Simulation summary

RPBE predicts that Si substituting for Ni at the Σ3 (111)[1-10] symmetric tilt grain boundary in CsCl-type NiAl (1.76 solute atoms per nm²) (remark: not checked against measurements) has a segregation energy from the same sort of site in bulk NiAl (negative if bound) (most stable site) of -1.17 eV.